## reaction of Rh(C5H7O2)(cod) with SiH2I2 in the gas phase to give Rh(cod)I and SiH2IOC(CH3)(CHC(CH3)(O)), acac: acetylacetonate, cod: 1,5-cyclooctadiene
ωB97X-D3(BJ) results
Rh–I internuclear separation for the new bond in the first-listed product: 2.56 Å
Rh-I Mayer BO (bond formed, product 1): 0.90
Hirshfeld atomic charge of rhodium in product 1: 0.31 e
r_Si–O (new bond in product 2): 1.72 Å
Si–O Mayer bond order in the second product (new bond): 1.44
q_Hirshfeld(Si) in product 2: 0.33 e